Relaxed structures from a DFT study of interstitial S at the 1/2⟨111⟩ edge dislocation in W (Im-3m)

They can include metastable forms and reference structures, such as a clean host or a free molecule. Learned potentials proposed many of the starting structures, and made any amorphous part.

The defect in the dipole's cell (SW609), relaxed in PBEsol with the first 425 atoms held:
610
Lattice="39.8148 0 0 0.4843 31.2347 -2.5757 0 0 7.7272" pbc="T T T"
W 19.298 15.622 -1.289
W 0.711 15.689 -1.291
W 3.355 15.82 -1.294
W 16.659 15.759 -1.286
W 6.01 15.929 -1.294
W 14.012 15.882 -1.284
W 8.679 15.984 -1.291
W 11.351 15.967 -1.287
W 0.592 20.234 -1.29
W 19.429 20.182 -1.291
W 3.272 20.339 -1.292
W 16.762 20.297 -1.286
W 5.967 20.417 -1.292
W 11.377 20.444 -1.288
W 14.076 20.389 -1.286
W 8.672 20.455 -1.29
W 3.152 24.807 -1.289
W 16.925 24.777 -1.291
W 5.909 24.88 -1.291
W 8.663 24.918 -1.29
W 11.415 24.911 -1.289
W 14.168 24.861 -1.289
W 19.92 29.047 -1.291
W 40.011 29.091 -1.287
W 3.028 29.21 -1.289
W 17.08 29.177 -1.29
W 5.849 29.31 -1.29
W 14.257 29.289 -1.29
W 8.653 29.368 -1.291
W 11.45 29.361 -1.29
W 5.374 9.097 -0.057
W 7.901 9.272 -0.063
W 0.574 0.068 -0.001
W 17.627 0.074 -0.002
W 3.426 0.197 -0.001
W 14.772 0.211 -0.003
W 6.273 0.311 -0.003
W 11.928 0.324 0
W 9.102 0.365 -0.002
W 26.237 4.12 -0.001
W 29.012 4.095 0
W 31.789 4.123 0.001
W 23.455 4.192 0
W 34.573 4.195 0
W 20.657 4.295 0.002
W 37.372 4.295 -0.003
W 0.37 4.408 -0.006
W 17.84 4.415 0.005
W 3.21 4.536 -0.01
W 14.991 4.553 0.006
W 6.105 4.687 -0.01
W 12.079 4.715 -0.001
W 9.093 4.819 0
W 23.569 8.638 -0.002
W 26.292 8.576 -0.002
W 29.019 8.553 -0.001
W 31.748 8.574 0.001
W 34.474 8.634 0.002
W 20.855 8.729 0.001
W 37.193 8.722 -0.002
W 18.154 8.838 0.008
W 39.901 8.827 -0.008
W 2.76 8.949 -0.023
W 15.489 8.968 0.026
W 10.375 9.293 0.041
W 23.664 13.137 -0.005
W 26.338 13.055 -0.004
W 34.39 13.124 0.003
W 37.052 13.234 0.002
W 21.007 13.252 -0.003
W 18.364 13.384 -0.001
W 39.701 13.363 0
W 2.523 13.502 -0.004
W 15.731 13.528 0.002
W 5.157 13.643 -0.005
W 7.801 13.742 -0.004
W 13.098 13.666 0.002
W 10.452 13.753 0
W 18.472 17.949 0.001
W 39.592 17.923 -0.003
W 2.43 18.047 -0.005
W 5.097 18.148 -0.005
W 15.82 18.071 0.002
W 7.779 18.21 -0.003
W 10.468 18.217 0
W 13.151 18.166 0.002
W 18.644 22.481 -0.005
W 2.308 22.552 -0.002
W 5.031 22.632 -0.004
W 15.933 22.578 -0.001
W 7.758 22.681 -0.003
W 10.486 22.687 -0.001
W 13.212 22.651 0
W 18.875 26.91 -0.005
W 2.158 26.983 0
W 16.072 27.02 -0.002
W 4.952 27.076 -0.002
W 7.733 27.134 -0.003
W 10.508 27.145 -0.002
W 13.285 27.104 -0.001
W 38.972 31.217 -0.001
W 12.895 9.13 0.063
W 7.845 6.914 1.249
W 22.458 2.027 1.288
W 36.509 2.071 1.286
W 19.623 2.152 1.289
W 39.346 2.193 1.285
W 2.385 2.325 1.284
W 16.77 2.29 1.288
W 13.895 2.44 1.286
W 5.261 2.468 1.286
W 8.141 2.579 1.282
W 11.014 2.568 1.288
W 28.098 6.325 1.287
W 30.85 6.332 1.288
W 22.591 6.436 1.289
W 25.346 6.362 1.287
W 33.605 6.383 1.288
W 19.829 6.534 1.292
W 36.365 6.465 1.286
W 17.058 6.646 1.3
W 39.13 6.564 1.281
W 2.091 6.674 1.271
W 4.908 6.789 1.259
W 14.248 6.765 1.31
W 11.331 6.902 1.325
W 25.418 10.831 1.284
W 28.12 10.79 1.286
W 30.826 10.796 1.288
W 33.528 10.847 1.29
W 22.728 10.913 1.284
W 36.219 10.936 1.29
W 20.054 11.022 1.287
W 38.894 11.047 1.287
W 17.401 11.149 1.293
W 1.731 11.175 1.279
W 4.355 11.326 1.27
W 14.775 11.3 1.302
W 6.958 11.479 1.267
W 9.565 11.543 1.288
W 12.173 11.461 1.306
W 20.178 15.576 1.285
W 38.766 15.598 1.287
W 1.592 15.734 1.284
W 17.539 15.714 1.289
W 14.896 15.844 1.292
W 4.239 15.86 1.281
W 12.24 15.945 1.29
W 6.899 15.955 1.283
W 9.57 15.986 1.287
W 1.483 20.271 1.284
W 17.653 20.261 1.288
W 4.169 20.369 1.283
W 6.868 20.435 1.285
W 12.278 20.431 1.289
W 14.973 20.361 1.29
W 9.574 20.457 1.287
W 1.309 24.746 1.289
W 17.845 24.745 1.283
W 4.072 24.835 1.286
W 15.086 24.836 1.286
W 6.828 24.898 1.285
W 9.58 24.921 1.286
W 12.332 24.899 1.287
W 1.141 29.131 1.288
W 18.025 29.135 1.285
W 3.97 29.246 1.286
W 6.786 29.336 1.285
W 12.383 29.343 1.285
W 15.196 29.255 1.286
W 9.586 29.374 1.285
W 3.644 8.994 2.544
W 6.228 9.16 2.504
W 8.746 9.3 2.54
W 18.579 0.028 2.575
W 1.525 0.112 2.575
W 4.377 0.238 2.574
W 15.724 0.166 2.573
W 7.218 0.338 2.571
W 12.874 0.291 2.574
W 10.042 0.362 2.574
W 27.163 4.106 2.575
W 29.937 4.099 2.576
W 32.716 4.143 2.576
W 24.384 4.164 2.575
W 35.505 4.226 2.575
W 21.591 4.258 2.577
W 38.308 4.331 2.572
W 1.313 4.449 2.568
W 18.781 4.373 2.579
W 15.946 4.505 2.583
W 4.167 4.583 2.566
W 7.089 4.737 2.574
W 13.058 4.661 2.581
W 10.076 4.81 2.566
W 24.476 8.614 2.573
W 27.2 8.563 2.574
W 29.928 8.555 2.576
W 32.656 8.59 2.577
W 21.758 8.696 2.575
W 35.381 8.661 2.577
W 19.052 8.8 2.581
W 38.098 8.755 2.572
W 0.982 8.865 2.564
W 16.375 8.921 2.593
W 13.754 9.07 2.625
W 11.222 9.255 2.642
W 27.232 13.038 2.573
W 24.554 13.105 2.571
W 32.607 13.068 2.578
W 21.891 13.211 2.572
W 35.28 13.158 2.579
W 19.244 13.339 2.574
W 37.936 13.276 2.577
W 0.766 13.408 2.574
W 16.608 13.479 2.577
W 3.401 13.55 2.571
W 13.976 13.623 2.578
W 6.037 13.683 2.571
W 11.336 13.732 2.577
W 8.685 13.758 2.573
W 19.353 17.905 2.576
W 0.66 17.966 2.572
W 16.705 18.033 2.577
W 3.317 18.084 2.57
W 14.043 18.138 2.578
W 5.99 18.174 2.571
W 8.675 18.219 2.573
W 11.364 18.205 2.576
W 16.838 22.548 2.574
W 3.215 22.581 2.572
W 14.12 22.63 2.576
W 5.939 22.653 2.572
W 8.667 22.688 2.573
W 11.395 22.68 2.575
W 3.09 27.016 2.574
W 17.005 26.986 2.572
W 5.88 27.1 2.573
W 8.658 27.144 2.573
W 11.433 27.137 2.574
W 14.212 27.08 2.574
W 20.015 31.216 2.575
W 3.022 6.712 3.841
W 5.87 6.835 3.829
W 5.223 11.382 3.842
W 7.826 11.514 3.846
W 23.399 1.989 3.863
W 20.57 2.109 3.864
W 37.454 2.111 3.861
W 0.48 2.236 3.86
W 17.724 2.243 3.864
W 3.342 2.372 3.86
W 14.856 2.39 3.862
W 6.223 2.512 3.862
W 11.973 2.532 3.86
W 9.099 2.584 3.859
W 26.263 6.345 3.862
W 29.015 6.322 3.863
W 31.768 6.345 3.864
W 23.51 6.408 3.863
W 34.524 6.407 3.863
W 20.75 6.499 3.866
W 37.286 6.497 3.86
W 0.238 6.599 3.854
W 17.984 6.607 3.872
W 15.193 6.724 3.884
W 8.96 6.919 3.85
W 12.319 6.864 3.899
W 26.318 10.813 3.861
W 29.022 10.786 3.862
W 31.728 10.808 3.864
W 23.624 10.882 3.859
W 34.427 10.874 3.866
W 20.943 10.983 3.861
W 37.113 10.971 3.865
W 18.283 11.105 3.866
W 39.78 11.088 3.86
W 2.609 11.222 3.852
W 15.648 11.246 3.874
W 13.041 11.413 3.883
W 10.437 11.53 3.874
W 21.058 15.53 3.86
W 39.646 15.643 3.862
W 18.419 15.668 3.863
W 2.473 15.778 3.858
W 15.778 15.802 3.867
W 5.124 15.897 3.857
W 13.127 15.916 3.867
W 7.788 15.974 3.86
W 10.46 15.981 3.864
W 18.542 20.222 3.863
W 2.377 20.306 3.859
W 15.868 20.331 3.865
W 5.068 20.395 3.859
W 7.77 20.447 3.861
W 13.178 20.412 3.865
W 10.476 20.453 3.863
W 18.767 24.71 3.857
W 2.231 24.778 3.863
W 16.005 24.808 3.861
W 4.99 24.859 3.861
W 7.746 24.911 3.861
W 10.498 24.919 3.862
W 13.25 24.882 3.862
W 18.971 29.092 3.86
W 2.086 29.171 3.863
W 16.137 29.217 3.861
W 4.91 29.28 3.861
W 13.319 29.319 3.861
W 7.72 29.356 3.861
W 10.518 29.371 3.861
W 16.676 0.12 5.149
W 5.325 0.277 5.149
W 13.822 0.253 5.149
W 8.161 0.356 5.148
W 36.438 4.259 5.149
W 39.246 4.369 5.146
W 2.259 4.491 5.142
W 5.133 4.634 5.141
W 11.078 4.768 5.137
W 25.384 8.593 5.149
W 39.001 8.79 5.146
W 1.873 8.905 5.135
W 4.513 9.043 5.108
W 7.064 9.223 5.073
W 25.445 13.078 5.147
W 22.777 13.173 5.147
W 20.125 13.295 5.148
W 1.645 13.455 5.149
W 4.278 13.598 5.146
W 6.918 13.717 5.147
W 1.544 18.008 5.147
W 4.206 18.118 5.146
W 6.884 18.195 5.147
W 17.742 22.515 5.148
W 4.122 22.608 5.147
W 6.848 22.669 5.148
W 17.939 26.949 5.147
W 6.806 27.119 5.148
W 9.583 27.148 5.149
W 15.141 27.052 5.149
W 39.438 0.025 5.15
W 2.475 0.155 5.151
W 10.984 0.347 5.151
W 25.311 4.14 5.151
W 28.088 4.098 5.151
W 30.863 4.108 5.152
W 22.524 4.224 5.152
W 33.644 4.167 5.151
W 19.72 4.334 5.154
W 16.896 4.459 5.158
W 14.028 4.606 5.156
W 8.095 4.783 5.159
W 28.11 8.556 5.15
W 30.838 8.562 5.152
W 33.565 8.611 5.153
W 22.663 8.666 5.15
W 36.287 8.69 5.151
W 19.952 8.763 5.154
W 17.263 8.878 5.163
W 14.616 9.017 5.187
W 12.057 9.2 5.225
W 9.556 9.3 5.156
W 33.499 13.094 5.154
W 36.167 13.195 5.154
W 38.819 13.319 5.152
W 17.486 13.431 5.151
W 14.854 13.577 5.154
W 12.218 13.703 5.154
W 9.568 13.762 5.15
W 20.233 17.86 5.15
W 17.589 17.992 5.153
W 14.932 18.106 5.154
W 9.572 18.221 5.15
W 12.259 18.189 5.153
W 1.403 22.52 5.151
W 15.027 22.606 5.151
W 9.577 22.69 5.15
W 12.304 22.668 5.151
W 1.223 26.947 5.152
W 4.022 27.047 5.15
W 12.358 27.123 5.15
W 20.968 31.17 5.151
W 38.021 31.173 5.15
W 35.567 2.032 6.438
W 21.515 2.067 6.44
W 18.675 2.197 6.44
W 38.399 2.151 6.436
W 1.431 2.28 6.436
W 15.814 2.339 6.439
W 4.301 2.42 6.437
W 12.933 2.49 6.436
W 7.182 2.55 6.436
W 10.057 2.582 6.439
W 27.181 6.332 6.438
W 29.933 6.325 6.439
W 24.428 6.383 6.439
W 32.686 6.362 6.44
W 35.444 6.435 6.438
W 21.671 6.467 6.441
W 38.208 6.53 6.435
W 1.163 6.636 6.426
W 18.907 6.569 6.446
W 3.961 6.749 6.413
W 6.849 6.882 6.393
W 27.219 10.799 6.437
W 29.924 10.788 6.439
W 32.629 10.825 6.441
W 21.835 10.947 6.436
W 24.52 10.855 6.435
W 35.324 10.903 6.442
W 38.005 11.008 6.439
W 0.849 11.131 6.433
W 19.167 11.063 6.44
W 16.523 11.196 6.447
W 3.483 11.273 6.424
W 6.089 11.435 6.417
W 8.694 11.537 6.429
W 21.938 15.485 6.435
W 37.886 15.553 6.44
W 16.128 6.685 6.456
W 13.293 6.811 6.466
W 10.273 6.922 6.451
W 13.906 11.357 6.457
W 11.304 11.501 6.455
W 27.291 19.742 -1.3
W 29.91 19.688 -1.273
W 32.522 19.794 -1.279
W 24.684 19.885 -1.293
W 22.067 20.043 -1.289
W 35.129 19.961 -1.287
W 37.757 20.105 -1.29
W 31.892 24.339 -1.255
W 25.115 24.419 -1.291
W 34.695 24.488 -1.285
W 22.413 24.558 -1.297
W 37.456 24.606 -1.286
W 0.396 24.713 -1.288
W 19.675 24.674 -1.293
W 28.539 28.645 -1.285
W 31.428 28.697 -1.302
W 25.651 28.758 -1.277
W 34.311 28.833 -1.301
W 22.769 28.915 -1.285
W 37.173 28.968 -1.291
W 27.717 24.222 -1.162
W 29.024 13.02 -0.001
W 31.712 13.045 0.002
W 26.377 17.537 0.002
W 29.027 17.478 0.001
W 31.683 17.516 0.003
W 34.324 17.638 -0.002
W 23.741 17.664 -0.001
W 21.11 17.809 0
W 36.955 17.782 -0.002
W 29.045 21.918 0.02
W 26.515 22.019 -0.01
W 23.953 22.215 -0.008
W 34.111 22.188 0.017
W 36.742 22.332 0.004
W 21.316 22.36 -0.003
W 39.421 22.449 -0.001
W 30.552 26.499 0.002
W 33.504 26.622 -0.017
W 24.518 26.659 0.009
W 21.677 26.793 -0.002
W 36.357 26.758 -0.002
W 39.174 26.875 -0.001
W 27.611 30.894 -0.001
W 30.435 30.883 -0.002
W 24.772 30.995 0.004
W 33.276 30.973 -0.009
W 21.916 31.129 0.001
W 36.124 31.092 -0.005
W 31.552 22.002 0.062
W 27.472 26.501 0.063
W 25.278 1.926 1.288
W 28.079 1.87 1.288
W 30.873 1.888 1.286
W 33.685 1.966 1.285
W 25.469 15.326 1.284
W 28.136 15.26 1.287
W 30.808 15.264 1.288
W 33.475 15.34 1.29
W 22.818 15.441 1.285
W 36.125 15.46 1.289
W 28.16 19.711 1.283
W 30.782 19.714 1.298
W 25.55 19.823 1.286
W 33.389 19.848 1.293
W 22.94 19.99 1.288
W 36.001 20.013 1.287
W 20.309 20.134 1.288
W 38.638 20.15 1.285
W 29.686 24.336 1.259
W 26.162 24.368 1.296
W 32.813 24.398 1.272
W 23.351 24.517 1.288
W 35.611 24.529 1.292
W 20.594 24.637 1.283
W 38.373 24.642 1.287
W 26.613 28.723 1.306
W 29.497 28.655 1.293
W 32.397 28.755 1.267
W 23.722 28.871 1.294
W 35.268 28.881 1.279
W 20.864 29.008 1.288
W 38.123 29.011 1.286
W 31.566 26.566 2.525
W 29.92 13.022 2.576
W 27.26 17.508 2.576
W 29.913 17.48 2.578
W 32.566 17.547 2.573
W 24.62 17.621 2.579
W 35.202 17.684 2.575
W 21.988 17.762 2.576
W 37.834 17.829 2.573
W 29.867 21.931 2.585
W 27.372 21.988 2.556
W 32.405 22.055 2.611
W 24.828 22.165 2.565
W 34.983 22.239 2.585
W 22.207 22.319 2.571
W 19.536 22.44 2.572
W 37.633 22.373 2.575
W 0.506 22.485 2.575
W 28.515 26.403 2.591
W 25.493 26.611 2.573
W 22.625 26.749 2.574
W 34.462 26.669 2.565
W 37.301 26.799 2.573
W 19.805 26.874 2.571
W 40.107 26.913 2.575
W 28.551 30.876 2.578
W 31.378 30.905 2.575
W 25.72 30.955 2.581
W 34.225 31.012 2.569
W 22.869 31.083 2.579
W 37.075 31.135 2.572
W 31.009 24.315 3.617
W 27.091 24.326 3.813
W 24.296 24.48 3.849
W 26.213 1.901 3.865
W 29.008 1.867 3.864
W 31.808 1.908 3.862
W 34.626 1.999 3.861
W 26.357 15.297 3.862
W 29.027 15.253 3.864
W 31.698 15.283 3.865
W 23.701 15.399 3.859
W 34.36 15.376 3.866
W 37.007 15.505 3.865
W 29.039 19.686 3.861
W 31.657 19.737 3.869
W 26.427 19.788 3.864
W 23.817 19.944 3.863
W 34.262 19.902 3.867
W 21.19 20.09 3.862
W 36.88 20.059 3.861
W 39.524 20.191 3.86
W 33.767 24.447 3.868
W 21.509 24.598 3.857
W 36.536 24.568 3.865
W 39.292 24.678 3.864
W 27.579 28.66 3.872
W 30.456 28.659 3.865
W 24.686 28.816 3.873
W 33.353 28.791 3.852
W 36.222 28.925 3.856
W 21.815 28.964 3.864
W 39.069 29.052 3.863
W 36.079 17.733 5.15
W 38.714 17.875 5.148
W 28.224 21.933 5.147
W 25.686 22.12 5.134
W 23.085 22.27 5.141
W 20.429 22.4 5.146
W 32.54 26.567 5.13
W 23.567 26.708 5.145
W 35.416 26.716 5.147
W 20.74 26.836 5.146
W 32.325 30.934 5.146
W 35.175 31.051 5.145
W 28.127 13.025 5.15
W 30.817 13.03 5.153
W 28.144 17.487 5.153
W 30.801 17.491 5.154
W 25.499 17.578 5.152
W 33.445 17.59 5.152
W 22.864 17.713 5.151
W 30.755 21.895 5.163
W 33.272 22.13 5.177
W 35.868 22.285 5.158
W 38.526 22.411 5.151
W 29.519 26.392 5.151
W 26.461 26.535 5.166
W 38.236 26.837 5.15
W 26.669 30.916 5.153
W 29.492 30.869 5.153
W 23.821 31.038 5.156
S 29.742 23.997 5.565
W 27.147 1.881 6.44
W 29.942 1.874 6.439
W 32.746 1.934 6.438
W 24.339 1.957 6.441
W 27.245 15.275 6.437
W 29.917 15.254 6.441
W 32.587 15.308 6.441
W 24.584 15.36 6.435
W 35.243 15.418 6.442
